formula	space group	system	method	remark	volume [Å³/atom]
lithium arsenate	P4̄3n, #218	-	PET-OMAD-S (machine-learned potential)	-	10.3
Al3In3P2N3Sb	Pmm2	+1% biaxial strain in the (100) plane	DFT (PBEsol)	-	18.4
Pd₇Sn₃	C2/m, #12	-	DFT (r2SCAN)	-	16.5
CrZn12	Im-3	-	r2SCAN+rVV10	not the ground state	14.7